LaTaO4 (Cmc21) by r2SCAN -> bulk modulus B0 140 GPa
Sr3In (Fm-3m) by r2SCAN -> bulk modulus B0 19 GPa
Ba3CrO5 (P4/mmm) by r2SCAN -> bulk modulus B0 99 GPa
In2Se5 (P212121) by r2SCAN+rVV10 -> bulk modulus B0 20 GPa
Bi4As3Se (Pm) by r2SCAN+rVV10 -> bulk modulus B0 46 GPa
Ca4La5Ge10 (Cmmm) by r2SCAN -> bulk modulus B0 61 GPa
Sc3Ti3C4 (C2/m) by r2SCAN -> bulk modulus B0 123 GPa
Pt3PbSn5 (Imm2) by PBEsol -> bulk modulus B0 102 GPa
Zr4Mn3Fe3Ni2 (C2/m) by r2SCAN -> bulk modulus B0 125 GPa
Ca24Sn3PoO32 (Pm-3m) by r2SCAN -> bulk modulus B0 106 GPa
ordered Sr0.5Ca0.5O (I41/amd) by r2SCAN -> bulk modulus B0 104 GPa
AlGe2 (I41/amd) by r2SCAN -> bulk modulus B0 63 GPa
CsRbSn2I6 (Pmc21) by r2SCAN+rVV10 -> bulk modulus B0 15 GPa
KNaSi2O5 (P-1) by r2SCAN+rVV10 -> bulk modulus B0 35 GPa
MgHfGe3O9 (R-3) by r2SCAN -> bulk modulus B0 221 GPa
Rb6PbBr8 (R-3) by r2SCAN+rVV10 -> bulk modulus B0 17 GPa